DFT results

When Se1 Te1 Zn2 [#6] is calculated with DFT (PBE) (remark: doubtful: it includes the strain energy of another functional's geometry), the E − E(Pm order, 56% unlike pairs) is 4.723 meV atom⁻¹.
When Pr2O3 [P-3m1] (-1% uniaxial strain along [0001]) is calculated with HSE06 hybrid DFT, the largest atomic spin magnetic moment is 1.892 μ_B.
When N8 Si3 Sn3 [#174] is calculated with DFT-LDA, the theoretical smallest valence-to-conduction band gap at the same k-point is 1.445 eV.
We ran HSE06@PBE on As1 K3 Li3 P1 [#160] (+1.6% biaxial strain in the (0001) plane, other dimensions held) and found that its theoretical smallest valence-to-conduction band gap at the same k-point is 1.835 eV.
When As4 Nb5 Ni4 [#87] is calculated with DFT (PBE), the theoretical band gap on the k-point mesh, which may exceed the true gap (0 if below 0.1 eV) is 0.00 eV.
When Al3 As2 Sb1 [#119] is calculated with SevenNet-0 (machine-learned potential), the Hill shear modulus is 24.83 GPa, the E_Hill is 65.49 GPa, the C11 is 97.34 GPa, the C12 is 33.07 GPa, the C13 is 48.53 GPa and the C33 is 86.73 GPa.
As measured, unstrained Ba1 F4 Zn1 (Cmc21) has a refractive index of 1.49 (at 1060 nm, least principal value). We ran r2SCAN meta-GGA on Ba1 F4 Zn1 [#36] (+1% uniaxial strain along [100], other dimensions held) and found that its lowest q = 0 optical phonon frequency ν_opt (minus sign if imaginary) is 52.38 1/cm, its ε∞ (isotropic average) is 2.401 and its directionally averaged long-wavelength refractive index is 1.550.
We ran DFT (PBEsol) on C2 Ge4 Si5 Sn1 [#6] (-1.5% biaxial strain in the (001) plane) and found that its lattice parameter along the a axis is 7.293 angstrom, its lattice parameter b is 3.009 angstrom, its c is 9.494 angstrom, its mass per unit volume is 4.585 g/cm³, its average nearest-neighbour interatomic distance is 2.146 angstrom and its minimum first-shell distance around Si is 1.846 angstrom.
We ran DFT (PBEsol) on Ag1 Al1 Li2 [#216] and found that its C44 is 51.98 GPa, its Drude plasma energy ħω_p averaged over directions is 7.609 eV, its direction-averaged ρλ is 8.845 10⁻¹⁶ Ω m², its Poisson's ratio (Voigt–Reuss–Hill average) is 0.269, its longitudinal sound velocity vl (polycrystalline) is 4.890 km s⁻¹ and its speed of sound (shear waves, polycrystal) is 2.749 km s⁻¹.
We ran DFT (PBEsol) on Cd7 Hg1 Te8 [#8] and found that its V/N is 34.3 Å3/atom.
When Ge5 N8 Si1 [#82] (+1% biaxial strain in the (001) plane) is calculated with DFT (PBEsol), the theoretical smallest valence-to-conduction band gap at the same k-point is 2.048 eV.
We ran DFT (PBEsol) on Cd1 S3 Se1 Zn3 [#6] (+1.5% biaxial strain in the (001) plane, other dimensions held) and found that its theoretical band gap is 1.41 eV.
When Al1 S1 Se1 Tl1 [#160] (+0.75% biaxial strain in the (0001) plane) is calculated with PET-OMat-S (machine-learned potential), the strain energy per atom is 0.720 meV atom⁻¹ and the mean biaxial stress (tension positive) is 0.687 GPa.
When a two-dimensional (2D) nanosheet of Se4 Sn1 Ti1 is calculated with DFT (PBEsol), the DOS within ~0.2 eV of EF is 0.207 states/eV per atom.
When Cu2 O1 Se1 [#115] is calculated with MACE-MPA-0 (machine-learned potential), the bulk elastic modulus is 76 GPa.
When Ba2 Ce1 Cu3 O7 [#47] is calculated with DFT (PBEsol), the V/N is 13.3 Å3/atom.
We ran PET-OMat-S (machine-learned potential) on Ag1 Be1 P1 [#129] (remark: doubtful: the cell is unstable against strain in DFT) and found that its C11 is 136.4 GPa, its C12 is 47.87 GPa, its C13 is 47.57 GPa, its C33 is 126.5 GPa and its C44 is 21.01 GPa.
When Cu1 F4 Mn1 [#65] (on the lattice of MnFeF4) is calculated with DFT (PBEsol), the average nearest-neighbour interatomic distance is 2.008 angstrom and the mean Cu-site bond distance (CN = 6) is 2.123 angstrom.
We ran DFT (PBE) on Cd2 S1 Se1 [#166] (remark: doubtful) and found that its DOS within ~0.2 eV of EF is 0.103 states/eV per atom.
We ran PBE+U on Gd1 In2 Ni9 [#127] and found that its largest atomic spin magnetic moment is 6.920 μ_B.
When C2 Si1 Zr1 [#156] is calculated with r2SCAN meta-GGA, the mass per unit volume is 4.467 g/cm³, the average nearest-neighbour interatomic distance is 1.990 angstrom, the lattice parameter along the a axis is 3.311 angstrom and the mean Zr-site bond distance (CN = 4) is 2.147 angstrom.
We ran DFT (PBEsol) on Ge1 Si1 [#40] (+2% uniaxial strain along [010]) and found that its strain energy per atom is 2.899 meV atom⁻¹ and its uniaxial stress σ (positive in tension) is 2.193 GPa.
When Ca2Cu6P5 [I4/mmm] (+2% biaxial strain in the (001) plane, other dimensions held) is calculated with PBE+D3(BJ), the DOS within ~0.4 eV of EF is 0.210 states/eV per atom.
We ran revPBE on Au2 Bi1 Sn1 [#187] and found that its DOS within ~0.2 eV of EF is 0.419 states/eV per atom.